{"formula": "single substitutional Br impurity in the surface plane of W(110)", "case": "structural relaxation displaces bromine from the site", "xc": "rev-vdW-DF2", "remark": "this method missed its lab check on pure metals", "substitutional formation energy E_f (μ_Br from gaseous HBr minus 1/2 H2, μ_W from bulk solid W) [eV]": -0.92, "solute segregation energy (zero at the corresponding site 4.4 Å deep, negative where this site is more stable) [eV]": -5.62}
{"formula": "one Ni atom replacing one Si atom 4.5 Å under the Si-terminated (011) face of IrSi", "case": "crystal axes b, a, c in order of increasing length", "xc": "rev-vdW-DF2", "remark": "this method missed its lab check on pure metals", "E_sub (Ni replacing Si, vs. solid Si and FM solid Ni) [eV]": 2.67}
{"formula": "Cu_Al in γ-TiAl(110) (Al termination, depth 2.7 Å)", "case": "Miller indices refer to the four-atom cell", "xc": "RPBE on rescaled rev-vdW-DF2 geometries", "remark": "the same calculation in rev-vdW-DF2 missed its lab check on pure metals", "formation energy of substitutional Cu on the Al site (referenced to the elemental solids) [eV]": 0.63, "solute segregation energy (zero at the corresponding site 5.5 Å deep, negative where this site is more stable) [eV]": -0.05}
{"formula": "As in place of one Mo atom 3.0 Å below the Mo(100) surface", "xc": "RPBE on rescaled rev-vdW-DF2 geometries", "remark": "the same calculation in rev-vdW-DF2 missed its lab check on pure metals", "substitutional impurity formation energy (μ_As set by gaseous AsH3 minus 3/2 H2, μ_Mo by bulk solid Mo) [eV]": -0.05, "solute segregation energy (zero at the corresponding site 4.6 Å deep, negative where this site is more stable) [eV]": -0.51}